Calculated properties

When a freestanding 3.93 nm thick membrane with (100) surface orientation, made of copper in Fm-3m, No. 225 (22-layer slab) is calculated with r²SCAN (remark: not checked against measurements), the formation energy per atom relative to the parent bulk crystal at 0 K is 0.062 eV per atom and the (E − E_bulk)/A at 0 K (A the nominal surface area) is 1.70 J/m².
When a titanium-on-hafnium substitution in monoclinic hafnium dioxide in P2_1/c, No. 14 (charge -2, spin 1, about C1 symmetry, nucleus: Ti with 7 O at 2.14 to 2.34 Å, part of the defect and with the most spin) is calculated with r2SCAN on HSE06 geometries, the spin density integrated over the atom's Voronoi cell is 1.516 electrons.
We ran optB88-vdW//rev-vdW-DF2 on Ir(acac)2* → Ir(CH3C(O)CC(CH3)O)(acac)* + H* on Ir(111) (acac: acetylacetonate) (remark: this method puts whole depositions too far uphill) and found that its reaction energy for separately adsorbed reactants and products is -0.54 eV.
When an O atom (in C2H4O2; bonded to C, and to Si of the surface) of reacted acetic acid (turned into C3H7O2 (with CH3 from the slab, on Si)) on amorphous SiO2 with 2.1 OSiMe3 and 2.1 OH per nm² (θ = 0.69 nm⁻²) is calculated with HSE06 ΔSCF on r2SCAN+rVV10 geometries (remark: its lab check passed, but had no case like this; one small patch, and a learned potential made the glass; the surface is metastable, as it has a lower form; other products may be lower), the BE(O 1s) relative to E_vac of the surface prior to adsorption (single-line experimental calibration) is 536.51 eV and the O 1s CLS relative to the substrate component is -1.04 eV.
When gaseous CrF2⁻ (sextet, anion of: chromium difluoride) is calculated with ωB97X-D3(BJ), the central atom–ligand distance d(Cr–F) is 1.923 Å and the F–Cr–F valence angle is 180 °.
When wurtzite Al0.83Sc0.17N with Y on 4.17% of the cation sites (stress-free, one quasi-random Al38Sc8Y2N48 cell, single domain) is calculated with r²SCAN (remark: not checked against measurements), the stiffness matrix element C11 is 330 GPa, the stiffness matrix element C12 is 141 GPa, the stiffness matrix element C13 is 123 GPa, the stiffness matrix element C33 is 275 GPa and the stiffness matrix element C44 is 102 GPa.
When an O atom (neighbours Zn at 1.95 Å (which has 4 O), Zn at 1.96 Å (3 O), Zn at 2.05 Å (3 O), In at 2.13 Å (5 O); 3.35 Å from the defect) at an O vacancy (charge 0; the missing O was bonded to 1 In and 2 Zn; nearest metals Zn at 1.6 Å, In at 1.8 Å, Zn at 2.1 Å, Zn at 3.8 Å and In at 4.0 Å) in amorphous InGaZnO4 of low density (5.24 g/cm³) is calculated with HSE06 ΔSCF on r2SCAN geometries (remark: not checked against measurements; a learned potential made the glass), the O 1s core-level binding energy shift relative to the O average in the defect-free film is 0.12 eV.
We ran r²SCAN on a Si dangling bond (backed by three N) with added H near the interface of SiO2 on Si3N4 (model 2) (5.4 Å into the amorphous Si3N4 from interface 1) (remark: one site in one model; shallow levels aren't counted; a lower structure may be missing) and found that its only stable charge state within the gap of amorphous Si3N4 is 0.00 e.
We ran HSE06-D3(BJ)//r2SCAN+rVV10 on the reaction PH3(g) + H* → PH2* + H2(g) (exchange with a surface group; the two bonds swap partners) at a surface Si atom on H/Si(001)-(2×1) with ε∥ = +1.5% (A = 2.44 nm² per surface cell) (remark: not checked against measurements) and found that its transition-state energy relative to the adsorbed state is 2.19 eV, its energy of the transition state above the separated reactants is 1.85 eV, its activation energy of the reverse reaction starting from the adsorbed products is 2.25 eV and its E_a,overall incl. desorption (largest energy increase from any state to a later one) is 2.19 eV.
We ran r2SCAN with semicore states on an O atom (bonded to 1 In and 2 Zn at 1.91 to 2.03 Å) in amorphous indium-zinc oxide (1:1 In:Zn) (defect-free, melt-quenched sample 2) (remark: such values missed their lab check; a learned potential made the glass) and found that its ¹⁷O quadrupolar coupling constant C_Q is 4.42 MHz.
When tBuOH adsorbed on bare Ru(0001) (coverage 0.99 × 10¹⁴ cm⁻², molecular state) is calculated with r2SCAN+rVV10, the surface distortion energy is 0.04 eV, the ΔE_def of the adsorbate is 0.05 eV, the interaction energy between the deformed adsorbate and the deformed surface is -1.19 eV and the E_c^nl contribution to E_ads is -0.47 eV.
We ran RPBE on r2SCAN+rVV10 geometries on the short-circuited TiN(111)/Pca2_1-Hf0.5Zr0.5O2(001)/TiN(111) heterostructure with each electrode terminated by its Ti plane (8 cation planes thick, ordered alloy, rock-salt TiN strained to fit the film, abrupt single-domain model, polarization counted from cubic fluorite, polarized from bottom to top, with one O vacancy between cation planes 4 and 5 from the bottom, on a site that is threefold in the bulk, one per 79 Å², neutral cell) (remark: not checked against measurements; the film became distorted at an interface) and found that its uncorrected E_form per vacancy with μ set by O2 at 0 K is 5.81 eV.
We ran r²SCAN on a gold-on-silicon substitution in beta-trisilicon tetranitride (spin magnetic moments of 1 and 0 μB in charge states -2 and -3, respectively) (remark: such barriers missed their lab check, and real ones can be far lower) and found that its classical electron capture barrier at charge -2 from the configuration coordinate diagram is 1.22 eV, its Marcus-theory energy barrier to electron capture, initial charge -2 is 0.47 eV and its Marcus barrier for valence-band hole capture by the -3 charge state is 0.88 eV.
When the formation of MoO2N* and H* from MoO(OH)N* on the Mo/N-terminated β-Mo2N(001) slab is calculated with RPBE//rev-vdW-DF2, the activation energy from the adsorbed reactant is 1.33 eV.
When the Σ3 [1-10] asymmetric tilt grain boundary with boundary planes (55-4) and (-1-18) in bcc Mo is calculated with PBEsol (remark: the same calculation in r2SCAN missed its lab check), the grain-boundary energy, γ_GB is 1.139 J/m².
When an O atom (bonded to 3 Ga; 2.41 Å from the defect) at an O vacancy holding one H (charge +1; as H on metal; the missing O was bonded to 3 Ga; nearest metals Ga at 1.8 Å, Ga at 2.2 Å, Ga at 2.3 Å, Ga at 2.8 Å and Ga at 3.4 Å) in amorphous indium-gallium oxide (1:5 In:Ga) is calculated with HSE06 on r2SCAN geometries (remark: such values missed their lab check; a learned potential made the glass), the ¹⁷O quadrupolar coupling constant C_Q is 5.91 MHz.
We ran rev-vdW-DF2 on H atom transfer from adsorbed CH2NH to the Al-terminated RuAl(100) surface, leaving CH2N* and found that its length of the breaking N-H bond in the transition state is 1.48 Å, its magnitude of the imaginary frequency at the transition state in the rigid-slab approximation is 644 1/cm, its net charge on the adsorbate at the saddle point (Bader partitioning) is -1.95 e and its ZPE difference between transition state and initial state is -0.18 eV.
When wurtzite-type AlN with scandium substituted on 50% of the cation sites (Al24Sc24N48 SQS (one configuration), (0001) film strained biaxially by +1%, homogeneous +P to -P or reverse switching through the layered hexagonal structure) is calculated with r²SCAN, the half the switched polarization along c is 74.1 μC/cm².
When an interstitial molybdenum atom in 4H-carborundum (spin magnetic moments of 2 and 1 μB in charge states +2 and +1, respectively) is calculated with DD-r2SCAN (remark: the spin is unsure; such values missed their lab check), the vertical optical emission energy, conduction band to defect, charge +2 before capture is 2.18 eV, the vertical photoionization energy for electron emission from charge state +1 is 2.79 eV, the vertical optical emission energy, defect to valence band, charge +1 before capture is 0.71 eV and the E_abs for hole photoemission to the valence band from q = +2 (vertical) is 1.32 eV.
When the unimolecular decomposition of RhOI(g) to RhI(g) and O(g) is calculated with PBE0-D3(BJ)//ωB97X-D3(BJ) (remark: not checked against measurements), the bond cleavage energy at 0 K is 3.64 eV.
When an O atom (bonded to 2 In and 2 Ga; 2.92 Å from the defect) at an O vacancy (charge +2; the missing O was bonded to 2 In and 2 Ga; nearest metals Ga at 2.3 Å, In at 2.3 Å, Ga at 2.6 Å, In at 2.6 Å and In at 3.4 Å) in amorphous 4:2:3 indium-gallium-zinc oxide is calculated with HSE06 on r2SCAN geometries (remark: such values missed their lab check; a learned potential made the glass), the ¹⁷O quadrupolar coupling constant C_Q is 2.35 MHz.
We ran RPBE//r2SCAN+rVV10 on the etch step *WBr + *Br → WBr2(g) (the W is an adatom, and takes Br from the terrace) on W(110) with a terrace Br coverage of 0.9 nm⁻² (surface area of 1.13 nm² per cell) (remark: not checked against measurements; the initial surface has a lower form) and found that its ΔE to the adsorbed final state, prior to desorption is -0.29 eV.
We ran rev-vdW-DF2 on the elementary step NCCN* + * → CCN* + N* on Rh(111) (remark: this method missed its lab check) and found that its activation energy from the adsorbed reactant is 0.72 eV.
We ran LAK on r2SCAN geometries on an H on metal at an O vacancy holding one H (charge +1) in amorphous In-Zn oxide (In:Zn = 1:2) (remark: such values missed their lab check, which had only other elements; a learned potential made the glass; some sites include a lasting rearrangement of the glass) and found that its mean magnitude of the ²H quadrupolar coupling constant C_Q over 6 sites is 0.044 MHz, its ²H nuclear quadrupole coupling constant C_Q (absolute value, minimum over 6 sites) is 0.029 MHz, its max. absolute ²H QCC (C_Q, 6 sites) is 0.056 MHz and its standard deviation (1σ) of the magnitude of the ²H quadrupolar coupling constant C_Q over 6 sites is 0.010 MHz.
When the gas-phase dissociative ionization e⁻ + SiCl2BrI → SiClBrI⁺ + Cl + 2 e⁻ is calculated with CCSD(T)//ωB97X-D3(BJ) (remark: not checked against measurements), the 0 K thermochemical limit for the reaction is 11.97 eV.
We ran LAK + Boltzmann transport with a constant mean free path on Li2AgSn in F-43m, No. 216 (crystal structure from r2SCAN) (remark: the same calculation in r2SCAN missed its lab check) and found that its low-field Hall coefficient R_0 at T = 295 K is 2.44 ×10⁻¹⁰ m³/C.
We ran PBEsol on r2SCAN+rVV10 geometries on a short-circuited SrRuO3/BaTiO3/SrRuO3 (001) capacitor with a tetragonal P4mm film and SrO-terminated electrodes (monodomain ferroelectric of 17 cation planes with TiO2 terminations, biaxially strained by -0.6%, cubic-perovskite-type SrRuO3 epitaxially strained to it, atomically sharp interfaces) (remark: the same calculation in HSE06 missed its lab check; sensitive to spin; a band edge may be pinned at the Fermi level) and found that its n-type Schottky barrier with polarisation pointing away from the interface is 0.90 eV, its electron barrier Φ_e at the interface with positive bound polarization charge is 0.10 eV, its hole Schottky barrier height with polarization pointing away from the interface is 0.92 eV and its hole barrier height for polarization directed toward the interface is 1.71 eV.
When the fluorine–tin complex (F_i–Sn_In) in bixbyite indium sesquioxide (charge q = 0, host site In (CN 6, d(In–O) = 2.18 Å)) is calculated with r²SCAN (remark: such values missed their lab check, which had only other elements), the initial-state ΔBE(In 3d) vs. defect-free crystal (single atom at r = 2.0 Å from defect center) is 0.01 eV, the initial-state ΔBE(In 3d) vs. defect-free crystal (single atom at r = 2.4 Å from defect center) is -0.06 eV, the initial-state ΔBE(In 3d) vs. defect-free crystal (single atom at r = 3.4 Å from defect center) is 0.11 eV, the initial-state ΔBE(In 3d) vs. defect-free crystal (single atom at r = 4.3 Å from defect center) is -0.13 eV and the initial-state ΔBE(In 3d) vs. defect-free crystal (single atom at r = 5.6 Å from defect center) is -0.21 eV.
When cleavage of adsorbed cyclo[CH(SiCl2)CHCHCHCH] into adsorbed cyclopentadienyl and adsorbed SiCl2 on the Si-terminated NiSi2(111) surface is calculated with harmonic transition-state theory on RPBE//rev-vdW-DF2 (remark: a much lower path may exist), the log10(k_1/s⁻¹), forward step, T = 200 °C is -1.6, the log10(k_1/s⁻¹), forward step, T = 300 °C is 1.2, the log10(k_1/s⁻¹), forward step, T = 400 °C is 3.2 and the lg(k_rev/s⁻¹) at 300 °C, site-normalised, unit coverages is 2.1.
When an isolated slab with 5 metal-atom layers built from bulk P21/c ZrO2 in the (-111) orientation (2×1 in-plane supercell, unpassivated) is calculated with r2SCAN+rVV10 (remark: the same calculation in HSE06 missed its lab check; the k-mesh can miss a band edge), the ionization energy from the bulk VBM averaged over both surfaces is 7.16 eV.
When the dissociation of adsorbed SiO into adsorbed O and Si on the Ni/Si-terminated NiSi(111) surface is calculated with RPBE//rev-vdW-DF2 (remark: not checked against measurements), the reaction energy for separately adsorbed reactants and products is -0.09 eV.
We ran transition-state theory on r2SCAN+rVV10 (no better than guessing on published processes) on the initial uptake of pentakis(dimethylamido)tantalum after the inhibitor bis(dimethylamino)dimethylsilane (100 Pa; a layer with a one-molecule gap in each cell wherever it stays) on bare Cu(111) versus amorphous SiO2 with 4.1 OH per nm² (precursor at 10 Pa) (remark: this method missed its lab check on sticking probabilities; first steps on ideal surfaces, not a film's selectivity; one patch of a glass that a learned potential made; the slab has a lower form; this approach missed its lab check on selectivity; uptake on Cu(111) may be too high; uptake on SiO2 may be too high) and found that its lg of the substrate-to-substrate uptake rate ratio, Cu(111) divided by SiO2, T = 150 °C is 1.4, its lg of the substrate-to-substrate uptake rate ratio, Cu(111) divided by SiO2, T = 250 °C is 2.1 and its lg of the substrate-to-substrate uptake rate ratio, Cu(111) divided by SiO2, T = 350 °C is 2.4.